Computed values

1. Pd2Pt2GeSi3 (Pm): DFT-PBE mean distance from the Pt site to its 10 nearest neighbours 2.702 Å
2. CoPt3Ge2Si2 (Pm): DFT-PBE mean distance from the Pt site to its 10 nearest neighbours 2.710 Å
3. PtNi3GeSi3 (Pm): DFT-PBEsol mean distance from the Pt site to its 10 nearest neighbours 2.583 Å
4. Pt4GeSi3 (Pm): DFT-PBEsol mean distance from the Pt site to its 10 nearest neighbours 2.684 Å